formula, space group, method, volume [Å³/atom]
PbHg₇SSe₇, No. 156, PBEsol, 29.5